DFT results

compound & symmetry & case & functional & volume [Å³/atom] \\
\hline
Fe7 Ni2 & No. 164 & ε$_{biax}$ = +3.6% in the (0001) plane & PET-OMat-S (machine-learned potential) & 12 \\
Pb3 S2 Te1 & No. 15 & - & optPBE-vdW & 30 \\
AgHF$_{2}$ (silver hydrogen fluoride) & No. 194 & - & HSE & 15 \\
Ge7Si & P-4m2 & -2.4% biaxial strain in the (001) plane & r²SCAN & 22 \\